Computed values

According to r2SCAN+SOC, the (100) face of B11 TiAu (8.3 Å thin film) has a density of states within about 0.2 eV of the Fermi energy of 0.943 states/eV per atom.
According to HISS, the (101) face of tetragonal Ti3Nb2Ru5 (P4/mmm) (9.0 Å thin film) has a density of states within about 0.2 eV of the Fermi energy of 0.400 states/eV per atom.